Simulation summary

(010)-oriented hexagonal TiMoSi2 surface [P-6m2], 7.3 Å slab
functional: DFT (PBEsol)
mean distance to the nearest neighbour: 2.508 Å
distance between the film's outermost nuclei: 5.767 Å
shortest distance between two atoms: 2.463 Å

(010)-oriented monoclinic Sb2SeTe2 surface [C2/m], 6.3 Å slab
functional: DFT (PBEsol)
mean distance to the nearest neighbour: 2.725 Å
distance between the film's outermost nuclei: 5.822 Å
shortest distance between two atoms: 2.512 Å

GeSiC [P3m1], (11-20) surface, 9.9 Å film
functional: DFT (PBEsol)
mean distance to the nearest neighbour: 1.972 Å
distance between the film's outermost nuclei: 10.16 Å
shortest distance between two atoms: 1.815 Å

monoclinic molybdenum ditelluride [P21/m], isolated sheet, 1-layer slab
functional: PBE+D3(BJ)
mean distance to the nearest neighbour: 2.732 Å
height between the outermost atoms: 4.146 Å
lattice constant a: 3.377 Å
lattice constant b: 6.341 Å

(11-20)-oriented trigonal WTiN2 surface [P-3m1], 8.6 Å slab
functional: DFT (PBE)
mean distance to the nearest neighbour: 2.074 Å
distance between the film's outermost nuclei: 7.024 Å
shortest distance between two atoms: 2.030 Å

(100)-oriented orthorhombic W2CoB2 surface [Immm], 7.9 Å slab
functional: DFT (PBEsol)
mean distance to the nearest neighbour: 2.055 Å
distance between the film's outermost nuclei: 6.315 Å
shortest distance between two atoms: 1.643 Å

orthorhombic TiMoTe4 [Pmn21], isolated sheet, 1-layer slab
functional: r²SCAN+D3(BJ)
mean distance to the nearest neighbour: 2.740 Å
height between the outermost atoms: 4.101 Å
lattice constant a: 3.370 Å
lattice constant b: 6.546 Å

tin antimonide, (100)-oriented slab, ≈9 Å thick, Sn → Al substitution at the outermost Sn sites
functional: DFT (PBE)
mean distance to the nearest neighbour: 3.037 Å
height between the outermost atoms: 6.043 Å
distance from a replaced site to the nearest atom of the rest of the film: 3.006 Å

(11-20)-oriented trigonal Al3As2Sb surface [P3m1], 6.2 Å slab
functional: DFT (PBEsol)
mean distance to the nearest neighbour: 2.486 Å
distance between the film's outermost nuclei: 4.971 Å
shortest distance between two atoms: 2.431 Å

Sc2Al, (11-20)-oriented slab, ≈7 Å thick, Sc → Mg substitution at the outermost Sc sites
functional: DFT (PBE)
mean distance to the nearest neighbour: 2.901 Å
height between the outermost atoms: 5.182 Å
distance from a replaced site to the nearest atom of the rest of the film: 2.904 Å

rhombohedral ordered AlSe0.5S0.5 [R3m], isolated sheet, 1-layer slab
functional: PBE+D3(BJ)
mean distance to the nearest neighbour: 2.384 Å
height between the outermost atoms: 4.820 Å
lattice constant a: 3.638 Å

(11-20)-oriented hexagonal ScAuGa surface [P63mc], 8.9 Å slab
functional: DFT (PBE)
mean distance to the nearest neighbour: 2.691 Å
distance between the film's outermost nuclei: 7.208 Å
shortest distance between two atoms: 2.558 Å

(110)-oriented cubic BaMg2Tl surface [Fm-3m], 8.1 Å slab
functional: DFT (PBEsol)
mean distance to the nearest neighbour: 3.247 Å
distance between the film's outermost nuclei: 6.165 Å
shortest distance between two atoms: 3.175 Å

trigonal bismuth tribromide [P-31m], isolated sheet, 1-layer slab
functional: PBE+D3(BJ)
mean distance to the nearest neighbour: 2.891 Å
height between the outermost atoms: 3.356 Å
lattice constant a: 7.165 Å

Ga2AlN3 [Immm], (010) surface, 8.3 Å film
functional: DFT (PBEsol)
mean distance to the nearest neighbour: 2.055 Å
distance between the film's outermost nuclei: 6.306 Å
shortest distance between two atoms: 1.999 Å

(010)-oriented monoclinic SnSi3CGe3 surface [Cm], 3.8 Å slab
functional: DFT (PBE)
mean distance to the nearest neighbour: 2.141 Å
distance between the film's outermost nuclei: 3.609 Å
shortest distance between two atoms: 1.787 Å